Computed values

compound & space group & theory & computed electronic band gap [eV] \\
\hline
Ta3VO10 & P-4 & GGA-PBEsol & 2.06 \\